crystal & symmetry & functional & bulk modulus B [GPa] \\
\hline
Th2As2Se & P-3m1 & DFT-r2SCAN & 79 \\
Ca2ZrPbO6 & R3 & SevenNet-0 (machine-learned potential) & 118 \\
Mn3Fe2 & P4/mmm & MEAM (force field) & 150 \\
Hf4Si2CN & P-3m1 & DFT-PBEsol & 182 \\